DFT results

* p(2×2) asymmetric-dimer phase of bare Ge(100), band of the twist of CH2 bonded to C and N (mixed with the rock of CH3 bonded to C; 4 modes per cell) at the reacting site after the step Hf(NEtMe)4 → Hf(NEtMe)3* + NEtMe*, A_cell = 1.3 nm²: PBEsol (remark: another conformer than in r2SCAN+rVV10; the product may have lower forms) intensity-weighted centroid of the harmonic frequencies 1257 cm^-1
* C in Fd-3m, no. 227, substitutional magnesium impurity complexed with a substitutional silicon impurity, charge +1, spin 1/2, about Cs symmetry, nucleus: C with 4 C at 1.52 to 1.55 Å, 2.34 Å from the atom with the most spin, mean of 2 alike: HSE06 (remark: probably depends on the cell's size) A_iso(¹³C) 12.9 MHz, dipolar ¹³C hyperfine coupling constant T (A∥ = a_iso + 2T) 4.95 MHz, net spin within the atom's Voronoi cell 0.033 electrons, s-projected spin magnetization within the atom's PAW sphere 0.003 electrons, p-projected spin magnetization within the atom's PAW sphere 0.024 electrons
* the aqueous cleavage of the Al-N bond of Al(OH)2(H2O)-NHAl(OH)2(H2O) (a cluster model of AlN) by acid hydrolysis with H3O⁺, 3 further explicit waters, etchant at 1 mol/L, hydrolysis: LC-ωPBE-D3(BJ)/SMD//B3LYP-D4 (remark: this method missed its lab check; includes the metal's uptake of water; the metal may hold too few waters; forms with a further bridge, which can be much lower, were left out) Gibbs free energy of the product complex relative to the separated reactants at 25 °C -85.8 kJ/mol
* beta-Ga2O3 in C2/m, no. 12, calcium incorporated on the gallium sublattice complexed with an oxygen monovacancy, charge 0, spin 1/2, on the O site with 3 Ga at a mean 1.91 Å and the Ga site with 6 O at a mean 2.00 Å, about C1 symmetry, nucleus: Ga with 3 O at 1.83 to 1.86 Å, with the most spin: PBEsol on HSE06 geometries (remark: this charge is never the stable one; the isotropic part lacks core polarization) gallium-69 contact hyperfine constant 1963 MHz, ⁶⁹Ga anisotropic hyperfine parameter b (A∥ = a + 2b) 66.6 MHz
* corundum (Al2O3), zinc incorporated on the aluminum sublattice complexed with a hydrogen interstitial, charge +2, spin 1, about C1 symmetry, nucleus: O with 4 Al at 1.87 to 2.02 Å, 2.49 Å from the atom with the most spin: PBEsol on HSE06 geometries ¹⁷O A_iso -5.75 MHz, ¹⁷O anisotropic HFCC A_aniso (A∥ = A_iso + 2A_aniso) -13.0 MHz, ¹⁷O nuclear quadrupole coupling e²Qq/h -1.19 MHz, net spin within the atom's Voronoi cell 0.160 electrons
* wurtzite GaN with Ca on 16.7% of the cation sites and Zr on 16.7% of the cation sites, (0001) film at 0% biaxial strain, one quasi-random Ga32Ca8Zr8N48 cell: r2SCAN (remark: the same calculation in r2SCAN+rVV10 missed its lab check) high-frequency relative permittivity ε∞ perpendicular to c 5.93, extraordinary component of the high-frequency dielectric tensor, E ∥ c 6.03
* gas-phase dissociation Cu(nacnac)(CNMe)⁺ → Cu(CNMe)⁺ + nacnac, CNMe: methyl isocyanide, nacnac: N,N'-dimethyl-2,4-pentanediiminato: ωB97M-V//ωB97X-D3(BJ) (remark: not checked against measurements) dissociation energy at 0 K 3.53 eV
* amorphous oxide of In and Ga in the atomic ratio 1:5, O atom (bonded to 3 Ga; 2.65 Å from the defect) at interstitial H (charge -1; as a hydroxyl; nearest metals Ga at 2.5 Å, Ga at 2.5 Å, Ga at 2.6 Å, Ga at 2.6 Å and Ga at 3.0 Å): r2SCAN (remark: not checked against measurements; a learned potential made the glass; metals trap two of the electrons, and in HSE06 such forms are almost never as stable as charge +1; without the cell's charged background, about 0.2 eV higher per unit of positive charge; with the core hole its sign may differ) initial-state chemical shift of the O 1s binding energy from its mean in the defect-free film 0.03 eV, O 1s BE shift (initial state only, same atom, defective minus pristine) 0.23 eV
* GaSe-type In2SSe homobilayer with Se-terminated inner faces and S-terminated outer faces in AbbA CbbC stacking, In pairs in the middle of each layer, stacking order: bottom → top, anions: uppercase: optB86b-vdW (remark: not checked against measurements; sensitive to the choice of valence shells) energy referenced to the AbbA BaaB stacking configuration -2.87 meV per unit cell, interlayer spacing d (between the facing atomic planes) 3.008 Å
* a regular Si-Si bond with added N near the interface of SiO2 on Si(001) (model 3), 1.6 Å into the Si from interface 1: TASK (remark: one site in one model; the defect moves or rebonds away from this site; its rebonding leaves an atom further out short of a bond; the same calculation in HSE06 missed its lab check) thermodynamic charge-state transition energy (+1/-1) from the top of the silicon valence band 0.76 eV
* VAl3 in I4/mmm, cleavage on the (101) plane, D022 structure: r2SCAN (remark: this method missed its lab check; r2SCAN probably overstates the clean faces' magnetism; leaves out plastic flow and lattice trapping) Griffith K_Ic for the least tough crack-front direction 0.98 MPa m^0.5, maximum Griffith mode-I fracture toughness over crack-front directions 1.00 MPa m^0.5
* Al3Sc in Pm-3m, no. 221, antimony diffusion via vacancies, Al-site substitutional–vacancy pair, vacancy also on the Al site: PBEsol on r2SCAN geometries (remark: the same calculation in r2SCAN missed its lab check) activation energy of diffusion at a fixed vacancy concentration 0.68 eV
* aqueous HCl etching of the Hf–O bond of Hf(OH)3-OAl(OH)2(H2O) (cluster model of doped/mixed HfO2), 3 additional explicit water molecules, 1 M pre-associated etchant, alternative to the lowest pathway found, incoming group binds to the metal first: ωB97M-V/SMD//B3LYP-D4 (remark: this method missed its lab check; the metal has fewer neighbors than in many solids, so may react far more easily than its film; the metal may hold too few waters; ωB97M-V's barriers on metals are below measured ones; forms with a further bridge, which can be much lower, were left out) activation free energy at 25 °C (largest rise from the reactants or any earlier minimum) 56.5 kJ/mol
* C-type Y2O3, germanium incorporated on the yttrium sublattice, 6-fold O-coordinated Y site, mean distance 2.28 Å, total magnetic moment 1 μB for q = 0 and 0 μB for q = -1: DD-r2SCAN (remark: one charge is never the lowest (negative U); such values missed their lab check) Eem^vert (e⁻ capture, initial q = 0) 1.19 eV, vertical optical transition energy for electron ionization at q = -1 4.43 eV
* InGaZnO4 in P2/m, no. 10, lithium incorporated on the zinc sublattice complexed with a fluorine interstitial, Ga and Zn ordered in rows, charge -1, spin 1/2, about C1 symmetry, nucleus: O with 2 Ga at 1.82 to 2.14 Å and 1 Zn at 2.12 Å, with the most spin: HSE06 ¹⁷O principal hyperfine coupling constant (smallest in magnitude) 70.4 MHz, ¹⁷O HFC principal value Aii (second largest in magnitude) 70.7 MHz, principal component of A(¹⁷O) with the largest absolute value -267 MHz, core-polarisation term of the isotropic ¹⁷O HFCC 97.0 MHz
* reaction Cu(P(CH3)3)Cp(g) + 1/6 (CH3)3CNH2(g) → Cu(s) + CpH(g) + P(CH3)3(g) + 1/6 CH3CCH(g) + 1/6 HCN(g): ωB97M(2) with measured sublimation enthalpies (remark: the same calculation in ωB97M-V missed its lab check) 298 K reaction enthalpy 1.07 eV